DFT results

In the lab, Ag on SnO2 shows a Schottky barrier for electrons of 0.65 eV (298 K, photoresponse).
Q: What does r2SCAN+rVV10 with HSE06 band edges give for Fm-3m Ag(100) on P42/mnm SnO2(110) (remark: this method failed a lab check: a barrier's change between two metals on one substrate)?
A: The Schottky barrier Φn is -0.230 eV and the Schottky barrier Φp is 3.08 eV.

Q: What does r2SCAN+rVV10 with HSE06 band edges give for the Fm-3m Ac(100)/Fm-3m LiCl(100) contact (remark: this method failed a lab check: a barrier's change between two metals on one substrate)?
A: The Schottky barrier Φn is 1.91 eV and the Schottky barrier Φp is 5.98 eV.

Task: estimate the r2SCAN+rVV10 with HSE06 band edges result for P63/mmc Ti(10-11) on P-3m1 MgO2H2(0001) (remark: this method failed a lab check: a barrier's change between two metals on one substrate).
Answer: Schottky barrier Φn 1.53 eV and Schottky barrier Φp 5.02 eV

Task: estimate the r2SCAN with HSE06 band edges result for an YGe/SiGe(110) Schottky contact.
Answer: Schottky barrier Φn 0.727 eV and Schottky barrier Φp 0.308 eV